DFT results

amorphous HfO2 with 6.7 OH per 100 Å² of surface, reaction O-H* + ZnEt2 → O-ZnEt* + C2H6 (ZnEt2 = diethylzinc) at a full inhibitor layer of (dimethylamino)trimethylsilane (bound by SiMe3(NMe2) + H* → SiC3H9* + C2H7N; 2.5 per nm²), less one molecule per cell,, 1.19 nm² cell / rev-vdW-DF2//r2SCAN+rVV10 (remark: not checked against measurements; one patch of a glass that a learned potential made) / transition-state energy referenced to the reactants at infinite separation: -0.41 eV / E_TS − E_IS, with the adsorbed state as initial state (IS): 0.31 eV / shift of the transition-state energy by the inhibitor, inhibited less uninhibited surface, each at its best site: -0.23 eV / reaction energy with the products still adsorbed, referenced to the separated reactants: -1.87 eV / reaction energy to the fully separated products, referenced to the separated reactants: -1.57 eV